{"compound": "one HF molecule on free-standing graphene with a 16-atom hole (four rings, fused as in pyrene) whose 10 rim atoms are replaced by O", "method": "HSE06-D3(BJ) on r2SCAN+rVV10 geometries", "remark": "r2SCAN+rVV10 missed its lab check on the few such cases measured", "E_ads (physisorption, negative = bound) [eV]": -0.189}
{"compound": "InP (001) 2x2 with H surface termination", "system": "reaction Sb2(g) → Sb2* (adsorption of a growth species), each dimer capped by a single H, 1.39 nm² supercell", "method": "HSE06-D3(BJ)//r2SCAN+rVV10", "remark": "not checked against measurements", "binding energy of the adsorbate (negative if bound) [eV]": -1.61}
{"compound": "B adatom on Ru(10-10)", "system": "1.4 B/nm², most stable site", "method": "rev-vdW-DF2", "remark": "this method missed its lab check on pure metals", "energy change on dissociating gaseous BH3 into one B adatom and 3/2 H2(g) (negative if energy is released) [eV]": -1.35}